Within r²SCAN, As2 Ca4 Ga2 S3 (P-3m1) is found to have a highest vibration at Γ, without the longitudinal shift of 339 cm⁻¹, a frequency of the strongest infrared line of 233 cm⁻¹, a share of the strongest infrared line in the strength of all of 42 %, a strength of the strongest infrared line of 1878 km/mol per formula unit and a strength per volume of all the infrared lines of 17.58 km/mol per Å³. Within HSE, In2 Pb3 Se6 (C2/m) is found to have a calculated least direct gap of 0.94 eV. Within Boltzmann transport at a constant relaxation time (r2SCAN's bands fitted to HSE06's, with spin-orbit coupling), BiTeI (Pnma) (temperature: 600, bands: hse06, doping: 20) is found to have a Seebeck coefficient with 10²⁰ holes per cm³ at 600 K from the bands alone of 266 μV/K, a conductivity mass with 10²⁰ holes per cm³ at 600 K of 1.52 mₑ, a complexity factor with 10²⁰ holes per cm³ at 600 K of 1.3, a peak power factor with holes at 600 K for 10 fs of 17.7 μW/(cm K²), a peak power factor with holes at 600 K for 10 fs along the best axis of 35.6 μW/(cm K²) and a ratio of the best axis's peak power factor with holes at 600 K to the worst axis's at that doping of 4.9. Ca3BC2H (P4/mmm) was studied in r²SCAN, where its formation energy equals -0.3 eV per atom. Within HSE, Ba2Si (Pnma) is found to have a volume of 39 Å³ per atom. Within r²SCAN, Cs1 Hg2 (Imma) is found to have a resistivity at 300 K of 84 μΩ cm. Within r2SCAN+rVV10, I1 N1 Ra2 (P-3m1) is found to have a change of the mean refractive index with pressure of 18.26 10⁻³ per GPa, a largest stress-optic coefficient of 103.1 per TPa, a largest acousto-optic figure of merit for longitudinal sound of 44.19 10⁻¹⁵ s³/kg and a largest Brillouin figure n⁷p²/ρv of 577 10⁻⁹ m² s/kg. As1 Ge1 Li1 (R3m) was studied in HSE06+D3, where its density equals 4.60 g/cm³. Ac2MgHfO6 (P21/c) was studied in HSE, where its calculated least direct gap equals 5.54 eV and its density equals 9.16 g/cm³. Within r²SCAN, VCr2C2 (Cmcm) is found to have a reflectance at 58.4 nm by TDDFT of 27.1 %, a reflectance at 30.4 nm by TDDFT of 0.50 %, a depth of absorption at 58.4 nm by TDDFT of 5.9 nm and a depth of absorption at 30.4 nm by TDDFT of 22.3 nm. Cl2 Cs1 S1 Sb1 (Cm) was studied in HSE, where its calculated band gap equals 1.0 eV. Br4 Hg1 Ni1 (R-3m) was studied in r2SCAN+rVV10 (remark: the magnetic order is undecided), where its largest atomic moment equals 1.55 μB, its magnetisation equals 0.15 T and its lead of parallel spins over the best other order equals 0.0 meV per magnetic atom. chalcopyrite MgSnP2 was studied in G0W0 with spin-orbit coupling, where its calculated band gap equals 2.3 eV. Within r2SCAN with the coupling to phonons, BaOs2P2 (I4/mmm) is found to have a Sommerfeld coefficient γ in r2SCAN of 5.01 mJ/(mol K²). Within r2SCAN, fully quasi-harmonic, B2 Be1 S4 (I-42m) is found to have a mean linear thermal expansion at 300 K in the full quasi-harmonic approximation by r2SCAN of 6.2 10⁻⁶/K. Within HSE, Ba1 Ga2 Te4 (I422) is found to have a calculated band gap of 1.1 eV.